Simulation summary

formula, space group, case, theory, remark, log₁₀ cv for 50% P trapping at 100 °C (cv in vacancies per host atom), log₁₀ cv for 50% P trapping at 400 °C (cv in vacancies per host atom), log₁₀ cv for 50% P trapping at 800 °C (cv in vacancies per host atom)
TiC, Fm-3m, P trapped at a vacancy of Ti, RPBE on rescaled r²SCAN geometries, "not checked against measurements; the lowest interstitial has a host atom off its site, which may take a high barrier to reach; in the undisturbed crystal it would dissolve less, bind to vacancies more strongly and perhaps move faster; the lone vacancy reconstructs, with host C displaced off the lattice sites", -61.8, -34.0, -21.1